wet-etch step in which aqueous HF₂⁻ breaks the B-N bond of the SiBN cluster model B(OH)₂-NHSiH₃, associative attack at 1 molar etchant, with 3 more water molecules included explicitly / ωB97M-V/SMD//B3LYP-D4 (remark: this method missed its lab check) / electronic energy of the reactant complex relative to the separated reactants: -40.9 kJ/mol / electronic energy of the first transition state relative to the separated reactants (B-F forms and H transfer): 10.2 kJ/mol / electronic energy of the first intermediate relative to the separated reactants (adduct): -18.0 kJ/mol / electronic energy of the second transition state relative to the separated reactants (2 H transfers): 10.3 kJ/mol / electronic energy of the second intermediate relative to the separated reactants (adduct): -63.2 kJ/mol / electronic energy of the third transition state relative to the separated reactants (B-N breaks): -41.9 kJ/mol
Si–O bond cleavage in Si(OSiH₃)₂Cl-OSiH₃ (a cluster model of SiO₂) by F⁻ in aqueous solution, associative attack at 1 molar etchant, with 3 more water molecules included explicitly / ωB97M-V/SMD//B3LYP-D4 (remark: this method missed its lab check) / electronic energy of the reactant complex relative to the separated reactants: -44.6 kJ/mol / electronic energy of the first transition state relative to the separated reactants (Si-F forms): -49.5 kJ/mol / electronic energy of the intermediate relative to the separated reactants (adduct): -83.9 kJ/mol / electronic energy of the second transition state relative to the separated reactants (Si-O breaks): 7.3 kJ/mol / electronic energy of the product complex relative to the separated reactants: -72.8 kJ/mol
Sn–O bond cleavage in Sn(OH)₃-OSn(OH)₂CH₃ (tin-oxo photoresist cluster model) by HF in aqueous solution, 1 M etchant, 3 more waters treated explicitly, bond from the metal to the incoming group forms first / ωB97M-V/SMD//B3LYP-D4 (remark: this method missed its lab check; includes the metal's uptake of water; the metal may hold too few waters; forms with a further bridge, which can be much lower, were left out) / electronic energy of the reactant complex relative to the separated reactants: -103.4 kJ/mol / electronic energy of the first transition state relative to the separated reactants (Sn-F forms): -83.3 kJ/mol / electronic energy of the first intermediate relative to the separated reactants (with the bond whole and a new group other than water on the metal): -145.2 kJ/mol / electronic energy of the second transition state relative to the separated reactants (H transfer): -106.7 kJ/mol / electronic energy of the second intermediate relative to the separated reactants (with the bond whole and a new group other than water on the metal): -160.1 kJ/mol / electronic energy of the third transition state relative to the separated reactants (Sn-O breaks): -117.2 kJ/mol
aqueous cleavage of the In-O bond of [In(OH)3-OSi(OH)3]⁻ (a cluster model of a silicate of In) by F⁻, 1 M etchant, 3 more waters treated explicitly, bond from the metal to the incoming group forms first / ωB97M-V/SMD//B3LYP-D4 (remark: this method missed its lab check; continuum solvation is poor at so high a charge; includes the metal's uptake of water; the metal may hold too few waters; forms with a further bridge, which can be much lower, were left out) / electronic energy of the reactant complex relative to the separated reactants: -76.9 kJ/mol / electronic energy of the first transition state relative to the separated reactants (In-F forms): -57.7 kJ/mol / electronic energy of the first intermediate relative to the separated reactants (with the bond whole and a new group other than water on the metal): -81.2 kJ/mol / electronic energy of the second transition state relative to the separated reactants (2 H transfers): -34.8 kJ/mol / electronic energy of the second intermediate relative to the separated reactants (with the bond whole and a new group other than water on the metal): -51.4 kJ/mol / electronic energy of the third transition state relative to the separated reactants (In-O breaks): -47.8 kJ/mol
Si–O bond cleavage by aqueous OH⁻ in the low-k organosilicate cluster model Si(CH₃)(OH)₂-OSiH₃, associative attack at 1 molar etchant, with 3 more water molecules included explicitly / ωB97M-V/SMD//B3LYP-D4 (remark: this method missed its lab check) / electronic energy of the reactant complex relative to the separated reactants: -79.6 kJ/mol / electronic energy of the first transition state relative to the separated reactants (Si-O forms): -27.6 kJ/mol / electronic energy of the intermediate relative to the separated reactants (adduct): -58.3 kJ/mol / electronic energy of the second transition state relative to the separated reactants (Si-O breaks): -45.0 kJ/mol / electronic energy of the product complex relative to the separated reactants: -84.5 kJ/mol
the aqueous cleavage of the Si-O bond of Si(OH)3-OSi(OH)F2 (a cluster model of SiO2) by HF, 3 further explicit waters, etchant at 1 mol/L, associative path / ωB97M-V/SMD//B3LYP-D4 (remark: this method missed its lab check) / electronic energy of the reactant complex relative to the separated reactants: -52.5 kJ/mol / electronic energy of the first transition state relative to the separated reactants (Si-F forms and 2 H transfers): -30.1 kJ/mol / electronic energy of the intermediate relative to the separated reactants (adduct): -49.2 kJ/mol / electronic energy of the second transition state relative to the separated reactants (Si-O breaks and H transfer): -34.0 kJ/mol / electronic energy of the product complex relative to the separated reactants: -68.4 kJ/mol
the aqueous cleavage of the Si-O bond of Si(OH)F2-OSiH3 (a cluster model of SiO2) by HF2⁻, 4 further explicit waters, etchant at 1 mol/L, associative path / ωB97M-V/SMD//B3LYP-D4 (remark: this method missed its lab check) / electronic energy of the reactant complex relative to the separated reactants: -31.6 kJ/mol / electronic energy of the first transition state relative to the separated reactants (Si-F forms and 2 H transfers): -34.9 kJ/mol / electronic energy of the first intermediate relative to the separated reactants (adduct): -71.4 kJ/mol / electronic energy of the second transition state relative to the separated reactants (Si-F forms and H transfer): -41.7 kJ/mol / electronic energy of the second intermediate relative to the separated reactants (adduct): -74.2 kJ/mol / electronic energy of the third transition state relative to the separated reactants (H transfer): -74.2 kJ/mol
reaction of HF(aq) with the low-k SiOCH model cluster SiF₃-CH₃ that cleaves the Si–C bond, 1 further explicit water, etchant at 1 mol/L, associative path / ωB97M-V/SMD//B3LYP-D4 (remark: this method missed its lab check) / electronic energy of the reactant complex relative to the separated reactants: -7.5 kJ/mol / electronic energy of the first transition state relative to the separated reactants (Si-F forms and H transfer): 3.8 kJ/mol / electronic energy of the intermediate relative to the separated reactants (adduct): 2.0 kJ/mol / electronic energy of the second transition state relative to the separated reactants (Si-O forms, Si-C breaks and H transfer): 103.6 kJ/mol / electronic energy of the product complex relative to the separated reactants: -100.7 kJ/mol
the aqueous cleavage of the Si-F bond of Si(OH)2F-F by water, 3 further explicit waters, in pure water, associative path / ωB97M-V/SMD//B3LYP-D4 (remark: this method missed its lab check) / electronic energy of the reactant complex relative to the separated reactants: -44.1 kJ/mol / electronic energy of the first transition state relative to the separated reactants (Si-O forms): -29.3 kJ/mol / electronic energy of the first intermediate relative to the separated reactants (adduct): -36.0 kJ/mol / electronic energy of the second transition state relative to the separated reactants (H transfer): -22.6 kJ/mol / electronic energy of the second intermediate relative to the separated reactants (adduct): -37.0 kJ/mol / electronic energy of the third transition state relative to the separated reactants (Si-F breaks and 2 H transfers): -1.9 kJ/mol
H₃O⁺-assisted hydrolysis of the Zr–N bond of Zr(OH)₃-NH₂ (a model cluster for the oxidized zirconium nitride surface) in water, 1 M etchant, +3 explicit H2O, hydrolytic cleavage / ωB97M-V/SMD//B3LYP-D4 (remark: this method missed its lab check; includes the metal's uptake of water; the metal may hold too few waters) / electronic energy of the reactant complex relative to the separated reactants: -188.8 kJ/mol / electronic energy of the transition state relative to the separated reactants (Zr-N breaks): -134.5 kJ/mol / electronic energy of the product complex relative to the separated reactants: -176.4 kJ/mol
HF₂⁻-mediated Si–N bond breaking in the Si(NH₂)(OH)₂-NH₂ cluster model of silicon nitride in water, associative attack at 1 molar etchant, with 3 more water molecules included explicitly / ωB97M-V/SMD//B3LYP-D4 (remark: this method missed its lab check) / electronic energy of the reactant complex relative to the separated reactants: -67.0 kJ/mol / electronic energy of the first transition state relative to the separated reactants (Si-F forms): -39.1 kJ/mol / electronic energy of the first intermediate relative to the separated reactants (adduct): -111.2 kJ/mol / electronic energy of the second intermediate relative to the separated reactants (adduct): -109.7 kJ/mol / electronic energy of the second transition state relative to the separated reactants (Si-N breaks): -89.9 kJ/mol / electronic energy of the product complex relative to the separated reactants: -139.8 kJ/mol
wet-etch step in which aqueous OH⁻ cleaves the SiC or SiCO model cluster Si(OH)₃-CH₂SiH₃ at the Si-C bond, associative attack at 1 molar etchant, with 2 more water molecules included explicitly / ωB97M-V/SMD//B3LYP-D4 (remark: this method missed its lab check) / electronic energy of the reactant complex relative to the separated reactants: -81.7 kJ/mol / electronic energy of the first transition state relative to the separated reactants (Si-O forms): -29.6 kJ/mol / electronic energy of the intermediate relative to the separated reactants (adduct): -57.0 kJ/mol / electronic energy of the second transition state relative to the separated reactants (Si-C breaks and H transfer): 17.1 kJ/mol / electronic energy of the product complex relative to the separated reactants: -153.9 kJ/mol